Calculated properties

According to PBE0-D3(BJ)/SMD//B3LYP-D4, H<sub>3</sub>PO<sub>4</sub>-mediated Si–N bond scission in the SiBN model cluster Si(OH)<sub>3</sub>-NHBH<sub>2</sub> in water (direct reaction in 1 M etchant without forming an adduct, 3 extra explicit solvent waters) (remark: this method missed its lab check; the change with temperature is unreliable; ωB97M-V's Si-N barriers are far below those from measured etch rates) has a base-10 logarithm of the per-bond Eyring rate in s⁻¹ at 80 °C and an etchant concentration of 1 mol L⁻¹ of -3.9 and a base-10 logarithm of the per-bond Eyring rate in s⁻¹ at 160 °C and an etchant concentration of 1 mol L⁻¹ of -2.6.

According to ωB97M-V/C-PCM//B3LYP-D4, the aqueous SiH<sub>2</sub>(SiH<sub>3</sub>)–Cl + H<sub>3</sub>O⁺ acid hydrolysis reaction (Si–Cl cleavage, cluster model of Si following a halogen etch) (with 3 extra explicit water molecules and 1 M etchant, via an associative route) (remark: this method missed its lab check; the change with temperature is unreliable; probably too high, as the hydronium must stay beside the bond) has a base-10 logarithm of the per-bond Eyring rate in s⁻¹ at 80 °C and an etchant concentration of 1 mol L⁻¹ of -0.7 and a base-10 logarithm of the per-bond Eyring rate in s⁻¹ at 160 °C and an etchant concentration of 1 mol L⁻¹ of 0.0.

At the LC-ωPBE-D3(BJ)/SMD//B3LYP-D4 level, Si–O bond scission in SiF<sub>3</sub>-OSiH<sub>3</sub>, a molecular model of SiO<sub>2</sub>, via acidic hydrolysis with H<sub>3</sub>O⁺ in water (with 3 extra explicit water molecules and 1 M etchant, via an associative route) (remark: this method missed its lab check; the change with temperature is unreliable; probably too high, as the hydronium must stay beside the bond) shows a base-10 logarithm of the per-bond Eyring rate in s⁻¹ at 80 °C and an etchant concentration of 1 mol L⁻¹ of 0.9 and a base-10 logarithm of the per-bond Eyring rate in s⁻¹ at 160 °C and an etchant concentration of 1 mol L⁻¹ of 1.3.

According to LC-ωPBE-D3(BJ)/SMD//B3LYP-D4, Si–Sn oxidation by HO<sub>2</sub>⁻(aq) in SiGeSn modeled as the SiF<sub>3</sub>-SnH<sub>3</sub> cluster (3 additional explicit water molecules, 1 M etchant, stepwise oxidation) (remark: this method missed its lab check; the change with temperature is unreliable; B3LYP-D4 and ωB97M-V disagree, so the saddle may be misplaced) has a base-10 logarithm of the per-bond Eyring rate in s⁻¹ at 80 °C and an etchant concentration of 1 mol L⁻¹ of 3.2.

At the r2SCAN-D4/SMD//B3LYP-D4 level, the breaking of the Si-C bond in a cluster model of SiC or SiCO, Si(OH)<sub>3</sub>-CH<sub>2</sub>CH<sub>2</sub>SiH<sub>3</sub>, through acid hydrolysis with H<sub>3</sub>O⁺ in water (reactants plus 3 explicit H2O, etchant conc. 1 M, dissociative mechanism) (remark: this method missed its lab check; the change with temperature is unreliable; probably too high, as the hydronium must stay beside the bond) shows a base-10 logarithm of the per-bond Eyring rate in s⁻¹ at 80 °C and an etchant concentration of 1 mol L⁻¹ of -14.4 and a base-10 logarithm of the per-bond Eyring rate in s⁻¹ at 160 °C and an etchant concentration of 1 mol L⁻¹ of -11.0.

At the PBE0-D3(BJ)/SMD//B3LYP-D4 level, the aqueous cleavage of the Si-Si bond of Si(OH)3-SiH3 (a cluster model of silicon) by F⁻ (2 further explicit waters, etchant at 1 mol/L, associative path) (remark: this method missed its lab check; the change with temperature is unreliable; B3LYP-D4 and ωB97M-V disagree, so the saddle may be misplaced) shows a base-10 logarithm of the per-bond Eyring rate in s⁻¹ at 80 °C and an etchant concentration of 1 mol L⁻¹ of 5.4.

At the PBE0-D3(BJ)/SMD//B3LYP-D4 level, the aqueous oxidation of the Ge-Ge bond of GeH3-GeH3 (a cluster model of germanium) by H2O2 (3 additional explicit water molecules, 1 M etchant, single-step oxidation) (remark: this method missed its lab check; the change with temperature is unreliable; B3LYP-D4 and ωB97M-V disagree, so the saddle may be misplaced; ωB97M-V's barriers for Ge and SiGe are far above those from measured etch rates) shows a base-10 logarithm of the per-bond Eyring rate in s⁻¹ at 80 °C and an etchant concentration of 1 mol L⁻¹ of -11.6.

According to r2SCAN-D4/SMD//B3LYP-D4, Si–N bond cleavage by HF together with H<sub>3</sub>O⁺ in the silicon nitride cluster model Si(OH)<sub>3</sub>-N(SiH<sub>3</sub>)<sub>2</sub> in aqueous solution (extra explicit H2O: 3, etchant: 1 mol/L, preassociated, mechanism: associative) (remark: this method missed its lab check; the change with temperature is unreliable; ωB97M-V's Si-N barriers are far below those from measured etch rates) has a log10(k<sub>Eyring</sub>/s⁻¹) per bond at 80 °C with 1 mol/L pre-associated etchant of 2.9.